Task: estimate the rev-vdW-DF2 result for a sheet of As (Cmce) (3 layers) (remark: doubtful: the k-mesh, or the interpolation on it, may be too coarse).
Answer: cleavage energy 0.52 J/m²

Q: What does vdW-DF2 give for a freestanding sheet of hexagonal graphite (carbon) (4 layers)?
A: The cleavage energy is 0.43 J/m².

Task: estimate the rev-vdW-DF2 result for a sheet of 3R-WS2 (R3m) (3 layers).
Answer: cleavage energy 0.40 J/m²

Task: estimate the LDA result for a freestanding sheet of orthorhombic germanium monoselenide (1 layer) (remark: doubtful).
Answer: cleavage energy 0.41 J/m²